DFT results

We ran DFT-r2SCAN on the (211) pyrochlore Gd₂Ru₂O₇ surface and found that its surface energy γ is 1.7 J/m².

We ran DFT-r2SCAN on the (110) TaNb₃ surface (space group #225) and found that its surface energy γ is 2.3 J/m².